{"compound": "CH3NCH2* ⟶ CH3NCH* + H* at the Ni-terminated (100) facet of δ-phase Ni2Si (lattice constants b < a < c)", "method": "r²SCAN+rVV10//rev-vdW-DF2", "remark": "not checked against measurements", "energy change of the surface reaction, each species adsorbed on its own [eV]": -0.08}
{"compound": "elementary step Al(N(CH3)2)3F* → Al(N(CH3)2)3* + F* over the Al–Rh-terminated (110) surface of RhAl", "method": "RPBE//rev-vdW-DF2", "remark": "this method puts whole depositions too far uphill", "energy change of the surface reaction, each species adsorbed on its own [eV]": -0.16}
{"compound": "elementary step RuOF4* + * → RuF4* + O* on Ru(0001)", "method": "r²SCAN+rVV10//rev-vdW-DF2", "remark": "this method puts whole depositions too far uphill", "energy change of the surface reaction, each species adsorbed on its own [eV]": -0.90}
{"compound": "surface reaction C2H4_ads → CH2CH_ads + H_ads on NiAl(110), Al/Ni termination", "method": "RPBE//rev-vdW-DF2", "remark": "not checked against measurements", "energy change of the surface reaction, each species adsorbed on its own [eV]": 0.46}
{"compound": "reaction RhO(cod)* → Rh(cod)* + O* on Rh(211)", "system": "cod: 1,5-cyclooctadiene", "method": "rev-vdW-DF2", "remark": "this method puts whole depositions too far uphill", "energy change of the surface reaction, each species adsorbed on its own [eV]": -0.41}
{"compound": "the reaction Al(Me-amd)(C2H5)2* → Al(Me-amd)(C2H5)* + C2H5* on Al-terminated θ-CuAl2(001)", "system": "Me-amd: N,N'-dimethylacetamidinate", "method": "RPBE//rev-vdW-DF2", "remark": "this method puts whole depositions too far uphill", "energy change of the surface reaction, each species adsorbed on its own [eV]": -0.45}
{"compound": "surface reaction SiH4(ads) + I(ads) → SiH3(ads) + HI(ads) on Mo(111)", "method": "rev-vdW-DF2", "remark": "not checked against measurements", "energy change of the surface reaction, each species adsorbed on its own [eV]": 0.62}
{"compound": "bare W(110) facet", "system": "reaction TaCl5 → TaCl4* + Cl* (dissociative adsorption), in-plane supercell area 1.13 nm²", "method": "r²SCAN+rVV10", "remark": "not checked against measurements", "reaction energy ΔE, separated reactants → product [eV]": -5.02, "energy change from the separated reactants to the product, at the best site located [eV]": -5.52}
{"compound": "reaction of an adsorbed bromine atom with NH3* to produce surface-bound NH2 and HBr species on the Si-terminated C49-TiSi2(021) facet (unit cell with a < c < b)", "method": "r²SCAN+rVV10//rev-vdW-DF2", "remark": "not checked against measurements", "energy change of the surface reaction, each species adsorbed on its own [eV]": 0.74}
{"compound": "β-Si3N4(0001) surface with 6.0 NH2/nm² and 6.0 NH/nm²", "system": "reaction N-TaCl4* + NH3 → N-TaCl3(NH2)* + HCl (co-reactant's ligand exchange; following N-H* + TaCl5 → N-TaCl4* + HCl; the grafted Ta is bonded to one N of the surface; one surface proton has also moved), in-plane supercell area 1.50 nm²", "method": "r²SCAN+rVV10", "remark": "not checked against measurements; other bonds change too", "overall reaction energy, from separated reactants to separated products [eV]": 0.94, "reaction energy ΔE, separated reactants → adsorbed products (before desorption) [eV]": 0.03, "E_des of the gaseous product [eV]": 0.91}
{"compound": "hydroxylated monoclinic ZrO2(-111), with 4.5 bridging OH per nm²", "system": "reaction O-H* + Zr(NMe2)4 → O-Zr(NMe2)3* + HNMe2 (Zr(NMe2)4 = tetrakis(dimethylamido)zirconium) at a full inhibitor layer of acetic acid (bound by AcOH + OH* → C2H3O2* + H2O; 4.5 per nm²), less one molecule per cell,, 1.33 nm² cell", "method": "optB88-vdW//r²SCAN+rVV10", "remark": "not checked against measurements", "ΔE, separated reactants → adsorbed products [eV]": -1.76, "energy of the separated products relative to the separated reactants [eV]": -2.03}
{"compound": "Pt(111) at a terrace loading of 0.9 F/nm²", "system": "etch step *PtF3 + *F → PtF4(g) (the Pt is an adatom, and takes F from the terrace), 1.07 nm² slab cell", "method": "RPBE//r²SCAN+rVV10", "remark": "not checked against measurements; its electronic state is in doubt; the open-shell product is less sure", "E_rxn to the isolated products [eV]": 1.31, "desorption energy (E_des) of the gas-phase product [eV]": 1.31}
{"compound": "the reaction acac* + HI* → Hacac* + I* on Ir(111)", "system": "Hacac: acetylacetone (enol), acac: acetylacetonate", "method": "optB88-vdW//rev-vdW-DF2", "remark": "not checked against measurements", "energy change of the surface reaction, each species adsorbed on its own [eV]": -1.60}
{"compound": "dissociation of adsorbed SiCl3CH3 into SiCl2CH3* and Cl* on Si-terminated TaSi2(10-12)", "method": "r²SCAN+rVV10//rev-vdW-DF2", "remark": "not checked against measurements", "energy change of the surface reaction, each species adsorbed on its own [eV]": -0.83}
{"compound": "4H-SiC(0001), with one OH on each top Si atom", "system": "reaction OH* + aniline → NHPh* + H2O, 0.98 nm² cell", "method": "r²SCAN+rVV10", "remark": "not checked against measurements; on the hexagonally stacked one of this polytype's two terraces", "ΔE, separated reactants → adsorbed products [eV]": 0.70, "energy of the separated products relative to the separated reactants [eV]": 1.30, "reaction energy from the separated reactants to the separated products, with the surface annealed [eV]": 1.18, "product desorption energy [eV]": 0.60}
{"compound": "the reaction HN(CH3)2* → N(CH3)2* + H* on N/Ti-terminated TiN(100)", "method": "optB88-vdW//rev-vdW-DF2", "remark": "not checked against measurements", "energy change of the surface reaction, each species adsorbed on its own [eV]": 0.53}